Zn4OTe3 (P-43m) was studied in r2SCAN, where its cell volume per atom equals 23.4 Å3/atom.